Calculated properties

orthorhombic CaCu [Cmcm] was studied in HSE06, where its lowest zone-center optical phonon frequency (negative if imaginary) equals 111.2 1/cm.
Within vdW-DF3-opt2, tetragonal molybdenum oxytetrachloride [I4] is found to have an average volume per atom of 22.6 A^3/atom.
Within PBEsol, hexagonal NaPd3B [P6/mmm] is found to have an average volume per atom of 14.5 A^3/atom.
orthorhombic W3MoCo2 [Fmm2] was studied in PET-OMat-S (machine-learned potential), where its average volume per atom equals 14.1 A^3/atom.
LaInO3 [P63/mmc] (+1.2% biaxial strain in the (0001) plane) was studied in PBEsol, where its E_strained − E_unstrained equals 2.376 meV per atom and its ⟨σ∥⟩ (tension positive) equals 2.158 GPa.
Within MACE-MPA-0 (machine-learned potential), cubic WMoPtAl [F-43m] is found to have a VRH shear modulus G of 41.06 GPa, an isotropic Young's modulus in the Voigt–Reuss–Hill (VRH) scheme of 117.5 GPa, an elastic stiffness constant C11 of 310.1 GPa, an elastic stiffness constant C12 of 270.9 GPa, an elastic stiffness constant C44 of 67.04 GPa and a Poisson's ratio νH in the Hill approximation of 0.431.
BeCd2ZnTe4 [R3m] (+2% biaxial strain in the (0001) plane) was studied in HSE06, where its average volume per atom equals 31.2 A^3/atom.
tetragonal ScHfZn4 [P4/mmm] was studied in SOGGA, where its average volume per atom equals 16.1 A^3/atom.
orthorhombic Zr2Zn3Ga [Pmm2] was studied in MACE-MPA-0 (machine-learned potential), where its E_f equals -0.39 eV atom⁻¹.
Within PET-OMat-S (machine-learned potential), Al4P3As [Amm2] is found to have a bulk elastic modulus of 79 GPa.
Within r²SCAN, tetragonal Hf2Ta2C3 [I4/mmm] is found to have a resistivity ρ at 300 K of 55.4 μΩ cm.
KIrSe2 [R3m] was studied in HISS+SOC, where its theoretical smallest direct gap equals 2.560 eV.